Computed values

Zr2S3Cl in R-3m was studied in DFT-r2SCAN, where its spin polarisation of the current, negative for the minority spin equals 0.00 %, its lowest plasma frequency of any direction equals 1.95 eV, its highest plasma frequency of any direction equals 2.75 eV, its resistivity times mean free path equals 26.7 10⁻¹⁶ Ω m², its resistivity times mean free path, along the best axis equals 22.7 10⁻¹⁶ Ω m² and its resistivity times mean free path, along the worst axis equals 41.3 10⁻¹⁶ Ω m². rhombohedral InS$_2$ in No. 160 was studied in DFT-r2SCAN, where its spin polarisation of the current, negative for the minority spin equals 0.00 %, its lowest plasma frequency of any direction equals 2.33 eV, its highest plasma frequency of any direction equals 5.81 eV, its resistivity times mean free path equals 16.5 10⁻¹⁶ Ω m², its resistivity times mean free path, along the best axis equals 8.2 10⁻¹⁶ Ω m² and its resistivity times mean free path, along the worst axis equals 33.9 10⁻¹⁶ Ω m². Within DFT-r2SCAN, rhombohedral Cu$_2$BN in No. 160 is found to have a spin polarisation of the current, negative for the minority spin of 0.00 %, a lowest plasma frequency of any direction of 1.57 eV, a highest plasma frequency of any direction of 6.62 eV, a resistivity times mean free path of 15.0 10⁻¹⁶ Ω m², a resistivity times mean free path, along the best axis of 10.4 10⁻¹⁶ Ω m² and a resistivity times mean free path, along the worst axis of 132.1 10⁻¹⁶ Ω m². Within DFT-r2SCAN, orthorhombic AgZn$_3$ in No. 25 is found to have a spin polarisation of the current, negative for the minority spin of 0.00 %, a lowest plasma frequency of any direction of 8.55 eV, a highest plasma frequency of any direction of 8.81 eV, a resistivity times mean free path of 9.5 10⁻¹⁶ Ω m², a resistivity times mean free path, along the best axis of 9.5 10⁻¹⁶ Ω m² and a resistivity times mean free path, along the worst axis of 9.7 10⁻¹⁶ Ω m². Within r2SCAN+rVV10, orthorhombic Bi$_2$Sb in No. 74 is found to have a spin polarisation of the current, negative for the minority spin of 0.00 %, a root-mean-square Fermi velocity of 9.69 10⁵ m/s, a lowest plasma frequency of any direction of 1.54 eV, a resistivity times mean free path of 72.6 10⁻¹⁶ Ω m², a resistivity times mean free path, along the best axis of 35.9 10⁻¹⁶ Ω m² and a resistivity times mean free path, along the worst axis of 151.4 10⁻¹⁶ Ω m². hexagonal Ti$_2$GeN in No. 194 was studied in DFT-r2SCAN, where its spin polarisation of the current, negative for the minority spin equals 0.00 %, its lowest plasma frequency of any direction equals 3.65 eV, its highest plasma frequency of any direction equals 5.88 eV, its resistivity times mean free path equals 10.3 10⁻¹⁶ Ω m², its resistivity times mean free path, along the best axis equals 8.4 10⁻¹⁶ Ω m² and its resistivity times mean free path, along the worst axis equals 18.4 10⁻¹⁶ Ω m². monoclinic Sr$_2$ZrNbO$_6$ in No. 14 was studied in DFT-r2SCAN, where its spin polarisation of the current, negative for the minority spin equals 0.00 %, its lowest plasma frequency of any direction equals 1.97 eV, its highest plasma frequency of any direction equals 2.69 eV, its resistivity times mean free path equals 30.7 10⁻¹⁶ Ω m², its resistivity times mean free path, along the best axis equals 25.0 10⁻¹⁶ Ω m² and its resistivity times mean free path, along the worst axis equals 43.5 10⁻¹⁶ Ω m². Hf$_2$AlN MAX phase was studied in DFT-r2SCAN, where its spin polarisation of the current, negative for the minority spin equals 0.00 %, its lowest plasma frequency of any direction equals 3.50 eV, its highest plasma frequency of any direction equals 4.70 eV, its resistivity times mean free path equals 15.9 10⁻¹⁶ Ω m², its resistivity times mean free path, along the best axis equals 14.3 10⁻¹⁶ Ω m² and its resistivity times mean free path, along the worst axis equals 20.3 10⁻¹⁶ Ω m². tetragonal CsHgZnF$_6$ in No. 131 was studied in DFT-r2SCAN, where its spin polarisation of the current, negative for the minority spin equals 0.00 %, its lowest plasma frequency of any direction equals 2.51 eV, its highest plasma frequency of any direction equals 2.65 eV, its resistivity times mean free path equals 27.1 10⁻¹⁶ Ω m², its resistivity times mean free path, along the best axis equals 26.5 10⁻¹⁶ Ω m² and its resistivity times mean free path, along the worst axis equals 28.5 10⁻¹⁶ Ω m². Within DFT-r2SCAN, tetragonal Lu$_2$CO in No. 123 is found to have a spin polarisation of the current, negative for the minority spin of 0.00 %, a lowest plasma frequency of any direction of 2.85 eV, a highest plasma frequency of any direction of 2.86 eV, a resistivity times mean free path of 44.3 10⁻¹⁶ Ω m², a resistivity times mean free path, along the best axis of 43.9 10⁻¹⁶ Ω m² and a resistivity times mean free path, along the worst axis of 45.0 10⁻¹⁶ Ω m². Within DFT-r2SCAN, Sn5Sb6 in R-3m is found to have a spin polarisation of the current, negative for the minority spin of 0.00 %, a lowest plasma frequency of any direction of 4.52 eV, a highest plasma frequency of any direction of 5.84 eV, a resistivity times mean free path of 17.2 10⁻¹⁶ Ω m², a resistivity times mean free path, along the best axis of 15.1 10⁻¹⁶ Ω m² and a resistivity times mean free path, along the worst axis of 23.6 10⁻¹⁶ Ω m². Within r2SCAN+rVV10, trigonal ordered YTe$_{0.75}$Se$_{0.25}$ in No. 164 is found to have a spin polarisation of the current, negative for the minority spin of 0.00 %, a root-mean-square Fermi velocity of 4.19 10⁵ m/s, a lowest plasma frequency of any direction of 1.79 eV, a resistivity times mean free path of 43.4 10⁻¹⁶ Ω m², a resistivity times mean free path, along the best axis of 37.9 10⁻¹⁶ Ω m² and a resistivity times mean free path, along the worst axis of 61.6 10⁻¹⁶ Ω m². TaO2 in Pca21 was studied in DFT-r2SCAN, where its spin polarisation of the current, negative for the minority spin equals 0.00 %, its lowest plasma frequency of any direction equals 0.66 eV, its highest plasma frequency of any direction equals 1.20 eV, its resistivity times mean free path equals 67.1 10⁻¹⁶ Ω m², its resistivity times mean free path, along the best axis equals 51.4 10⁻¹⁶ Ω m² and its resistivity times mean free path, along the worst axis equals 122.2 10⁻¹⁶ Ω m². Within r2SCAN+rVV10, tetragonal Cu$_2$Ag$_2$Sn in No. 83 is found to have a spin polarisation of the current, negative for the minority spin of 0.00 %, a root-mean-square Fermi velocity of 10.74 10⁵ m/s, a lowest plasma frequency of any direction of 6.95 eV, a resistivity times mean free path of 11.2 10⁻¹⁶ Ω m², a resistivity times mean free path, along the best axis of 11.2 10⁻¹⁶ Ω m² and a resistivity times mean free path, along the worst axis of 11.3 10⁻¹⁶ Ω m². cubic Au$_3$Hg in No. 221 was studied in DFT-r2SCAN, where its spin polarisation of the current, negative for the minority spin equals 0.00 %, its lowest plasma frequency of any direction equals 8.30 eV, its highest plasma frequency of any direction equals 8.30 eV, its resistivity times mean free path equals 9.4 10⁻¹⁶ Ω m², its resistivity times mean free path, along the best axis equals 9.4 10⁻¹⁶ Ω m² and its resistivity times mean free path, along the worst axis equals 9.4 10⁻¹⁶ Ω m². Within DFT-r2SCAN, rhombohedral ordered CuIn$_{1.5}$Al$_{0.5}$ in No. 160 is found to have a spin polarisation of the current, negative for the minority spin of 0.00 %, a lowest plasma frequency of any direction of 7.54 eV, a highest plasma frequency of any direction of 7.89 eV, a resistivity times mean free path of 10.3 10⁻¹⁶ Ω m², a resistivity times mean free path, along the best axis of 10.1 10⁻¹⁶ Ω m² and a resistivity times mean free path, along the worst axis of 10.9 10⁻¹⁶ Ω m².